Calculated properties

crystal; system; theory; Zn–S distance to the leaving group [angstrom]
Zn(OH)(H2O)2-SH in water; before any attack on the bond shown by the dash; B3LYP-D4/C-PCM; 2.273